First-principles data

monoclinic silver chromium manganese oxide (AgCrMn3O8) in C2/m was studied in DFT (PBE), where its theoretical energy gap equals 0.3 eV.